{"compound": "amorphous HfO2 with 6.7×10¹⁴ OH/cm²", "system": "reaction O-H* + AlMe2(OiPr) → O-AlMe(OiPr)* + CH4 (first ligand exchange), 1.19 nm² supercell", "method": "rev-vdW-DF2//r2SCAN+rVV10", "remark": "not checked against measurements; one patch of a glass that a learned potential made", "adsorption energy before reaction (negative if bound) [eV]": -2.18, "energy of reaction between isolated reactants and isolated products [eV]": -2.87, "energy change from the separated reactants to the separated products, at the energetically preferred site found [eV]": -3.50, "E(adsorbed products) − E(separated reactants), before desorption [eV]": -3.10, "E_des of the gaseous product [eV]": 0.22}
{"compound": "first transition state in the aqueous cleavage of the Si-Si bond of SiH3-SiH3 (a cluster model of silicon) by HF2⁻ with NH4⁺", "system": "3 further explicit waters, etchant at 1 mol/L, its parts already together, associative path; at this point: Si-F forms", "method": "B3LYP-D4/C-PCM", "Si–Si(leaving group) distance [Å]": 2.395, "magnitude of the imaginary vibrational frequency [1/cm]": 122, "bond-forming Si–F distance [Å]": 2.226, "bond angle between the attacking and departing groups [deg]": 179}
{"compound": "otherwise H-covered Ge(110)", "system": "reaction GeH3C4H9(g) → GeH2C4H9* + H* (dissociative adsorption) at two bonded surface atoms (bare Ge and bare Ge), 1.36 nm² cell", "method": "rev-vdW-DF2//r2SCAN+rVV10", "remark": "r2SCAN+rVV10 missed its lab check on barriers", "E_a (relative to the adsorbed state) [eV]": 0.78, "TS energy vs. separated reactants [eV]": 0.27, "activation energy of the reverse reaction [eV]": 1.76, "overall reaction barrier, maximum energy rise from any state to a subsequent state [eV]": 0.78}
{"compound": "dissociative electron ionisation of an isolated InClBr2 molecule giving neutral InBr2, Cl⁺ and 2 outgoing electrons", "method": "B2GP-PLYP-D3(BJ)//ωB97X-D3(BJ)", "remark": "not checked against measurements", "thermodynamic threshold (T = 0 K) [eV]": 16.44}
{"compound": "gas-phase reaction Ir(acnac)3 → Ir(acnac)2 + acnac", "system": "acnac: 4-methylamino-3-penten-2-onato", "method": "a collision-limit estimate on ωB97M-V//PBE0-D3(BJ)", "remark": "not checked against measurements", "log10(k∞,max/s⁻¹) at 200 °C": -13.1, "log10(k∞,max/s⁻¹) at 300 °C": -7.0, "log10(k∞,max/s⁻¹) at 400 °C": -2.7}
{"compound": "the reaction MoOCl3* + AlH3* → AlH3Cl* + MoOCl2* on Mo(110)", "method": "harmonic transition-state theory on rev-vdW-DF2", "remark": "this method missed its lab check on barriers; a bond is so stretched that an adsorbate may be little more than its pieces; only an estimate, as no saddle converged; further bonds break past the saddle", "log10 of the reverse rate constant in s⁻¹ at 300 °C, per site at unit coverages": 6.1}
{"compound": "crystalline Si(001) with a nitrided SiO2 overlayer", "system": "N atom (bonded to 3 Si at 1.72 to 1.80 Å; 0.4 Å into the amorphous SiO2 from the interface) in a stack", "method": "HSE06 ΔSCF", "remark": "atoms' shifts narrowly missed their lab check; one small model of the interface", "B.E. of the N 1s photoelectron line w.r.t. E_v of Si, after calibration to one measured line [eV]": 397.44}
{"compound": "model SiOCH: methylated a-SiO2, 2.8 Si-CH3 nm⁻², 1.4 OH nm⁻²", "system": "H2 adsorbed on a full inhibitor layer of hexafluoroacetylacetone (enol) (bound by Hhfac + OH* → C5HO2F6* + H2O; 0.7 per nm²), surface cell area 1.45 nm²", "method": "optB88-vdW//r2SCAN+rVV10", "remark": "r2SCAN+rVV10 missed its lab check on layers' densities and losses; one patch of a glass that a learned potential made; the slab may have a lower form", "energy change on adsorption of the intact molecule (negative if bound) [eV]": -0.08}
{"compound": "SiBr4 on p(2×2)-O/Ru(0001), 0.25 ML O in hcp hollows", "system": "coverage 0.99 × 10¹⁴ cm⁻², molecular state", "method": "rev-vdW-DF2", "remark": "at best metastable, as a reacted form is lower in r2SCAN+rVV10", "minimum Si-O distance between adsorbate Si and surface O [Å]": 1.69}
{"compound": "α-Al2O3", "space_group": "R-3c", "system": "Ga migration by the interstitial mechanism, path: the lowest for long-range travel, charge +3", "method": "r2SCAN", "remark": "not checked against measurements", "diffusion barrier [eV]": 2.84}
{"compound": "delta-hafnium nitride", "method": "r2SCAN", "remark": "not checked against measurements", "contribution of open sheets to the total Fermi surface area [%]": 93, "contribution of closed electron sheets to the total Fermi surface area [%]": 7}
{"compound": "the reaction W(C6H6)2(g) + 2 SiH3CH3(g) → WSi2(s) + 7 C2H2(g) + 5 H2(g)", "method": "rev-vdW-DF2", "remark": "this method missed its lab check, putting depositions too far uphill", "electronic energy of reaction [eV]": 14.44, "reaction free energy ΔG(T = 200 °C, p_i = 1 bar for each gas) [eV]": 7.07, "reaction free energy ΔG(T = 300 °C, p_i = 1 bar for each gas) [eV]": 5.75, "reaction free energy ΔG(T = 400 °C, p_i = 1 bar for each gas) [eV]": 4.41}
{"compound": "an interstitial O2 molecule in amorphous Ga-Zn oxide (Ga:Zn = 1:2)", "system": "charge 0, as a triplet O2 molecule, with O bonded to no metal, and O bonded to no metal", "method": "r2SCAN", "remark": "a learned potential made the glass", "distance between the two bonded oxygen atoms [Å]": 1.209, "highest local vibrational mode frequency of the defect (harmonic, frozen host) [1/cm]": 1572, "⟨q_Bader⟩ of those O atoms [e]": -0.04}
{"compound": "the third intermediate in the aqueous cleavage of the Si-N bond of SiF3-NHSiH3 (a cluster model of silicon nitride) by water (helped by F⁻)", "system": "3 further explicit waters, etchant at 1 mol/L, associative path; at this point: adduct", "method": "B3LYP-D4/C-PCM", "distance between the central Si and the leaving N [Å]": 1.991, "d(Si–O) of the new bond [Å]": 1.743, "bond angle between the newly attached and departing groups [deg]": 90}
{"compound": "InGaZnO4 in the amorphous phase", "system": "Zn atom (bonded to 5 O; 3.44 Å from the defect) at an O vacancy (charge 0; the missing O was bonded to 2 In and 1 Zn; nearest metals In at 1.8 Å, In at 1.8 Å, Zn at 2.9 Å, Zn at 3.4 Å and Ga at 3.6 Å)", "method": "LAK on r2SCAN geometries", "remark": "such values missed their lab check; a learned potential made the glass", "⁶⁷Zn quadrupole coupling C_Q (eQV_zz/h) [MHz]": 35.0}
{"compound": "amorphous phase of In-Ga-Zn-O with 1:4:1 cation stoichiometry", "system": "H that isn't a hydroxyl's at an O vacancy holding one H (charge 0; with one electron trapped on metals)", "method": "LAK on r2SCAN geometries", "remark": "not checked against measurements; a learned potential made the glass; such forms are almost never the stable ones; some sites may ionize in a larger cell; some sites aren't minima in HSE06", "¹H isotropic hyperfine coupling a_iso averaged over 8 sites [MHz]": 62, "min a_iso(¹H) over 8 sites [MHz]": 1, "maximum ¹H Fermi contact term among 8 sites [MHz]": 280, "1σ spread in A_iso(¹H) across 8 sites [MHz]": 97}